{"compound": "α-cristobalite SiO2(101) with 4.9 single silanols per nm²", "system": "band of the O-H stretch of weakly hydrogen-bonded OH bonded to Si (the higher in wavenumber of 2 such; 3 modes per cell) at the reacting site before the step Al-O-H* + HfCl4 → Al-O-HfCl3* + HCl (earlier: AlMe3 monomer binds at O-H and loses Me as CH4, then H2O replaces the grafted group's Me with OH, releasing CH4 (twice)), 1.6 nm² cell", "method": "r²SCAN+rVV10", "remark": "not checked against measurements", "IR band intensity per simulation cell (electric field along the surface normal) [km/mol]": 76}